{"compound": "AlGa2InSb4", "space_group": "Pmm2", "method": "DFT-r2SCAN", "mean atomic volume [A^3/atom]": 30.5}